Formula & Case & Method & Remark & Result \\
\hline
surface reaction Ti(CH$_{3}$)$_{2}$(ads) + H(ads) → Ti(CH$_{3}$)(ads) + CH$_{4}$(ads) on N/Ti-terminated TiN(100) & - & harmonic transition-state theory on r2SCAN+rVV10//rev-vdW-DF2 & the same calculation in rev-vdW-DF2 missed its lab check on barriers; a lower minimum lies just before the saddle; only an estimate, as no saddle converged & common logarithm of the rate constant of the forward reaction in s⁻¹ per site, at 200 °C and unit coverages 6.8; common logarithm of the rate constant of the forward reaction in s⁻¹ per site, at 300 °C and unit coverages 8.4; common logarithm of the rate constant of the forward reaction in s⁻¹ per site, at 400 °C and unit coverages 9.5 \\
amorphous SiO$_{2}$ with 4.1 OH/nm² & reaction O-H* + SiMe2(NMe2)2 → O-SiMe2(NMe2)* + HNMe2 (first ligand exchange), 1.45 nm² surface cell & HSE06-D3(BJ)//r2SCAN+rVV10 & not checked against measurements; one patch of a glass that a learned potential made & ΔE$_{ads}$ before reaction (negative if bound) -1.28 eV; energy of reaction from isolated reactants to isolated products, at the best site identified -1.49 eV \\
InGaZnO$_{4}$ quenched into the amorphous state at 270 K ps⁻¹ & O atom (neighbours Ga at 1.88 Å (which has 5 O), In at 2.15 Å (5 O), Ga at 2.15 Å (5 O); 2.63 Å from the defect) at an O vacancy holding one H (charge +1; as H on metal; the missing O was bonded to 1 In, 1 Ga and 2 Zn; nearest metals Ga at 1.9 Å, In at 2.2 Å, Zn at 2.3 Å, Zn at 2.5 Å and Zn at 3.6 Å) & HSE06 ΔSCF on r2SCAN geometries & not checked against measurements; a learned potential made the glass; includes a lasting rearrangement of the glass; without the cell's charged background, about 0.2 eV higher per unit of positive charge & O 1s BE shift vs. mean O BE of the defect-free film -0.25 eV \\
wurtzite AlN with Nd on 8.33% of the cation sites & stress-free, one quasi-random Al44Nd4N48 cell, single domain & HSE06 & not checked against measurements & elastic stiffness constant C$_{11}$ 346 GPa; elastic stiffness constant C$_{12}$ 137 GPa; elastic stiffness constant C$_{13}$ 113 GPa; elastic stiffness constant C$_{33}$ 335 GPa; elastic stiffness constant C$_{44}$ 103 GPa \\
3-layer MoS$_{2}$ nanosheet with AbA–BcB–CbC interlayer registry & sites labeled bottom to top, uppercase for anions and lowercase for cations & rev-vdW-DF2 & not checked against measurements & VBM energy with the top-side vacuum level set to zero -5.615 eV; conduction band minimum relative to the top vacuum level -4.546 eV \\
Si(001)/SiO$_{2}$/HfO$_{2}$ structure with lanthanum incorporated in the gate dielectric & Si atom (bonded to 3 Si at 2.35 to 2.40 Å; 0.0 Å from the defect's centre; 0.4 Å into the Si from the Si/SiO2 interface at the channel's upper face) at a Si dangling bond (backed by three Si) (charge -1; 0.4 Å into the Si from the Si/SiO2 interface at the channel's upper face) in a stack & PBEsol ΔSCF on HSE06 geometries & atoms' shifts narrowly missed their lab check; one small model of the interface; the frozen core made Si's shifts 12% too large in test molecules & Si 2p binding energy minus its mean over interior atoms of the silicon without the defect -1.17 eV; Si 2p core-level shift in the initial-state approximation, relative to the average for atoms inside the silicon in the absence of the defect -1.10 eV; ΔBE(Si 2p), final-state term, w.r.t. mean line inside defect-free Si -0.07 eV \\
reaction SiCl* → Cl* + Si* on Si-terminated CoSi$_{2}$(111) & - & harmonic transition-state theory on rev-vdW-DF2 & this method missed its lab check on barriers & log10 of the forward rate coefficient in s⁻¹ at 200 °C 6.3; log10 of the forward rate coefficient in s⁻¹ at 300 °C 7.5; log10 of the forward rate coefficient in s⁻¹ at 400 °C 8.3; log10 k$_{b}$ (s⁻¹ per site, unit coverages) at 300 °C 9.4 \\
(0001)-oriented α-Al$_{2}$O$_{3}$ with its surface hydroxylated to 15.3 bridging OH per nm² & Hf atom (in HfI3; bonded to 3 I, and to 3 O of the surface) of the adsorbed product of the step O-H* + HfI4 → O-HfI3* + HI, adsorption density 0.73 nm⁻² & r2SCAN ΔSCF on r2SCAN+rVV10 geometries & not checked against measurements; the product may have lower forms; less sure for a transition metal in a compound & Hf 4f7/2 CLS relative to Hf coordinated to 4 I in an isolated HfI$_{4}$ molecule -2.44 eV; initial-state contribution to the hafnium 4f7/2 chemical shift from hafnium with 4 bonded iodine neighbours in HfI$_{4}$ vapour -1.95 eV; final-state term of ΔBE(Hf 4f7/2) vs. gas-phase HfI$_{4}$ (reference Hf bonded to 4 I) -0.49 eV \\
wurtzite-type Al$_{0.75}$Sc$_{0.25}$N with yttrium substituted on 8.33% of the cation sites & (0001) thin film, in-plane biaxial strain 0%, one Al$_{32}$Sc$_{12}$Y$_{4}$N$_{48}$ quasirandom supercell, homogeneous ferroelectric switching along the path through the planar h-BN-like configuration & r²SCAN & - & spontaneous polarization P$_{s}$ (half the switched charge along c) 109.3 μC/cm² \\
Ir(CH$_{2}$CHCH$_{2}$)(CO)$_{3}$* fragmentation step giving Ir(CH$_{2}$CHCH$_{2}$)(CO)$_{2}$* + CO* on an Ir(111) slab & - & rev-vdW-DF2 & it probably has a faster way to split & Ir–O distance in the transition state, breaking bond 2.81 angstrom; magnitude of the imaginary frequency at the transition state in the rigid-slab approximation 112 1/cm; net Bader charge of the adsorbate at the transition state -0.36 e; ZPVE correction to the forward barrier height -0.02 eV \\
bare Mo(110) & reaction MoCl5 → MoCl4* + Cl* at a full inhibitor layer of methanethiol (bound by MeSH → CH3S* + ½ H2; 7.8 per nm²), less one molecule per cell,, 1.54 nm² cell & rev-vdW-DF2//r2SCAN+rVV10 & not checked against measurements; the inhibitors move aside, over an unknown barrier & ΔE$_{r}$ for forming the adsorbed products from the non-interacting reactants -1.38 eV \\
MoCl$_{4}$* + SiCl$_{3}$* -> MoCl$_{3}$* + SiCl$_{4}$* on Si-terminated tetragonal MoSi$_{2}$ (112) & - & rev-vdW-DF2 & this method missed its lab check; the surface itself rearranges; only an estimate, as no saddle converged & E$_{act}$ vs. separately adsorbed reactants 1.21 eV \\